Computed values

Compound; Space group; System; Theory; Remark; Result
Pd adatom on the Pd/Si-terminated (0001) surface of Fe2P-type Pd2Si; -; unreconstructed, termination with the lowest surface energy; r2SCAN + transition-state theory with r2SCAN vibrations; "this method missed its lab check on pure metals' adatoms; the vibrations may not be converged with the k-points; the crystal distorts easily, so it may depend on the cell; may be far off, as the crystal is nearly unstable"; "log10 of the defect diffusivity in cm²/s at 300 °C -7.7; log10(δD_s / cm³ s⁻¹) at 100 °C, stoichiometric crystal -26.1; log10(δD_s / cm³ s⁻¹) at 300 °C, stoichiometric crystal -20.8; log10(δD_s / cm³ s⁻¹) at 400 °C, stoichiometric crystal -19.2"
reaction Ni(CH3N(CH3)CH2C(CH3)O)(dmap)* → Ni(dmap)* + CH3N(CH3)CH2C(CH3)O* on Ni/Si-terminated NiSi(111); -; dmap: 1-dimethylamino-2-propoxide; optB88-vdW//rev-vdW-DF2; this method puts whole depositions too far uphill; reaction energy relative to isolated adsorbed species, without coadsorbate interactions -1.74 eV
reaction CHC* → CH* + C* on Ru(0001) precovered with 3.9 CN per nm²; -; slab area 1.02 × 10⁻¹⁴ cm² per cell; harmonic transition-state theory on rev-vdW-DF2; this method missed its lab check on clean surfaces' barriers; "base-10 logarithm of the forward reaction rate constant in s⁻¹ at 200 °C 1.9; base-10 logarithm of the forward reaction rate constant in s⁻¹ at 300 °C 3.8; base-10 logarithm of the forward reaction rate constant in s⁻¹ at 400 °C 5.2; log₁₀(k_−1/s⁻¹), reverse step, per site with θ = 1 for each reacting adsorbate, T = 300 °C 3.0"
non-crystalline In–Ga–Zn oxide with [In]:[Ga]:[Zn] = 4:1:1; -; "O atom (bonded to 2 In and 2 Zn; 3.13 Å from the defect) at an O vacancy (charge +2; the missing O was bonded to 3 In and 1 Zn; nearest metals In at 2.4 Å, In at 2.4 Å, In at 2.5 Å, Zn at 2.5 Å and Zn at 3.2 Å)"; HSE06 on r2SCAN geometries; "such values missed their lab check; a learned potential made the glass"; C_Q (e²qQ/h) of ¹⁷O 2.74 MHz
reaction chd* → cyclo[CH2CHCHCHCHCH]* + H* on Mo(110) precovered with 10.7 H per nm²; -; 1.12 nm² cell, chd: 1,3-cyclohexadiene; harmonic transition-state theory on r2SCAN+rVV10//rev-vdW-DF2; "the same calculation in rev-vdW-DF2 missed its lab check on clean surfaces' barriers; any barrier to entering the layer is left out; may be too fast, as any rise to the separated fragments isn't counted"; base-10 logarithm of the reaction probability per incident gas molecule at 300 °C, if not blocked by the layer 0.0
alpha-Ga2O3; -; N_i defect; r2SCAN with HSE06 band edges; "a lower state may be missing; an unsure finite-size correction"; "ZPL energy for hole capture by the +2 charge state 2.35 eV; relaxation energy for hole capture in charge state +2 1.88 eV"
4H-SiC; -; Ir_Si defect, Si_h site, net magnetic moment 2 μB when the charge is -1 and 3 μB when it is -2; HISS + one-dimensional multiphonon theory with HSE06 coupling; such values missed their lab check badly, and real capture can be far faster; direct nonradiative multiphonon electron capture cross section at T = 300 K, initial charge state -1 2.5e-17 cm²
gas-phase dissociation Ta(NtBu)(NMe2) → Ta(NtBu) + NMe2; -; -; r2SCAN-D4//ωB97X-D3(BJ); not checked against measurements; bond dissociation energy D_0 3.75 eV
an adatom of I on free-standing monolayer h-BN; -; -; HSE06; not checked against measurements; energy of formation when neutral, from solid iodine 1.04 eV
amorphous InGaZnO4 of low density (5.53 g/cm³); -; "Ga atom (bonded to 5 O; 3.61 Å from the defect) at interstitial H (charge -1; as a hydroxyl; nearest metals Zn at 2.4 Å, Zn at 2.5 Å, Zn at 2.6 Å, In at 3.3 Å and Ga at 3.4 Å)"; HSE06 on r2SCAN geometries; "such values missed their lab check; a learned potential made the glass; it may ionize in a larger cell; metals trap two of the electrons, and in HSE06 such forms are almost never as stable as charge +1; includes a lasting rearrangement of the glass; the sign means little, as η is near 1"; C_Q (e²qQ/h) of ⁷¹Ga 18.8 MHz
Ir; Fm-3m; freestanding 0.19-nm-thick (100)-oriented thin film, thickness 1 ML, temperature 300 K, current direction [011]; r2SCAN; "not checked against measurements; the relaxation wasn't fully converged; magnetic here, unlike the bulk, perhaps spuriously; functionals differ widely on its moments"; "ballistic Landauer conductance per width 6.58 G₀/nm; Sharvin conductance per unit cross section G_Sh/A 2.65 ×10¹⁵ S/m²; bulk-normalized ballistic conductance per area 1.32; conductivity relative to bulk at the same constant relaxation time 1.60; relative contribution of the majority spin channel to the total ballistic conductance 35 %"
F⁻ formation from gaseous ReF2 by electron-induced ion-pair dissociation, leaving ReF⁺; -; -; PBE0-D3(BJ)//ωB97X-D3(BJ); not checked against measurements; thermochemical onset at 0 K 10.29 eV